r²SCAN+rVV10 on rescaled rev-vdW-DF2 geometries gives Ta-substituted hexagonal MoSi$_2$(10$\bar{1}$1) (one Mo site, 4.6 Å below the Si-terminated surface) (remark: the same calculation in rev-vdW-DF2 missed its lab check on pure metals) an energy to replace one molybdenum atom with tantalum using the elemental solids as reservoirs of 0.09 eV.
r²SCAN+rVV10 predicts that a free-standing ZrO$_2$ slab (parent phase: antipolar orthorhombic Pbca, orientation: (211), cation layers: 2) (Miller indices referred to a 10.1 × 5.3 × 5.1 Å cell, clean surface) (remark: the same calculation in HSE06 missed its lab check; it may have no barrier to the lower form; only metastable; the k-mesh can miss a band edge) has an IP (bulk VBM, average of both sides) of 7.30 eV.
scalar-relativistic r²SCAN predicts that a two-atom system of uncharged Si and Cs in free space (interaction energy as a fraction of the bare internuclear repulsion, lowest state identified) (remark: not checked against measurements) has a Coulomb screening factor for atoms 1.2 Å apart of 0.00814, a Coulomb screening factor for atoms 1.3 Å apart of 0.00618, a Coulomb screening factor for atoms 1.4 Å apart of 0.00462, a Coulomb screening factor for atoms 1.5 Å apart of 0.00340, a Coulomb screening factor for atoms 1.6 Å apart of 0.00247 and a Coulomb screening factor for atoms 1.8 Å apart of 0.00125.
rev-vdW-DF2//r²SCAN+rVV10 gives the etch reaction CoCl2(s) + NMe3(g) → CoCl2(NMe3)(g) of bulk CoCl2 (space group R-3m) (remark: only r2SCAN+rVV10 has a lab check's verdict) a net reaction energy per atom removed of 0.59 eV.